DFT results

half-Heusler VRuSb in F-43m
functional: r²SCAN+rVV10
D_calc: 8.46 g/cm³
E_compound − E_competing phases: 29 meV atom⁻¹
E_coh: 5.11 eV per atom

Ca3UN4 in I4/mmm, (100)-oriented surface
functional: r2SCAN
valence band maximum below the vacuum level: 3.1 eV